The Zn interstitial (Zn_i) in Al4Si in I4/m, tetragonal was studied in DFT-r2SCAN, where its volume occupied by a single inserted Zn atom equals 35.0 Å3 and its change in the cell's net magnetic moment due to a single zinc interstitial equals 0.00 Bohr magnetons.

Within DFT-r2SCAN, the Zn interstitial (Zn_i) in Cu7Ge in Fm-3m, cubic (remark: with one Cu atom pushed out of its site) is found to have a volume occupied by a single inserted Zn atom of 24.9 Å3.